First-principles data

We ran LDA on double perovskite Sr<sub>2</sub>CoNbO<sub>6</sub> [Fm-3m] and found that its minimum optical phonon frequency ω<sub>min</sub> at the Γ point (imaginary modes negative) is 60.71 cm⁻¹.
When PbFCl-type BaFBr is calculated with PET-OMat-S (machine-learned potential), the minimum optical phonon frequency ω<sub>min</sub> at the Γ point (imaginary modes negative) is 69.82 cm⁻¹.
We ran PBEsol on MgYRh2Sn2 [P-3m1] and found that its minimum optical phonon frequency ω<sub>min</sub> at the Γ point (imaginary modes negative) is 89.82 cm⁻¹.
We ran SevenNet-l3i5 (machine-learned potential) on monoclinic HfTaSi<sub>3</sub>C<sub>5</sub> [Cm] and found that its minimum optical phonon frequency ω<sub>min</sub> at the Γ point (imaginary modes negative) is 78.23 cm⁻¹.
When triclinic C<sub>15</sub>Bi<sub>2</sub>O<sub>15</sub>W<sub>3</sub> [P-1] (under 1.5 GPa) is calculated with r²SCAN+rVV10, the minimum optical phonon frequency ω<sub>min</sub> at the Γ point (imaginary modes negative) is 18.49 cm⁻¹.
We ran EAM (force field) on tetragonal Ta<sub>5</sub>W<sub>4</sub>Al [P4/mmm] and found that its minimum optical phonon frequency ω<sub>min</sub> at the Γ point (imaginary modes negative) is 45.28 cm⁻¹.
We ran r2SCAN on TiPt2Al [P4/mmm] and found that its minimum optical phonon frequency ω<sub>min</sub> at the Γ point (imaginary modes negative) is 80.49 cm⁻¹.
When Os2Al3Ga [C2] is calculated with PET-OMat-S (machine-learned potential), the minimum optical phonon frequency ω<sub>min</sub> at the Γ point (imaginary modes negative) is 110.9 cm⁻¹.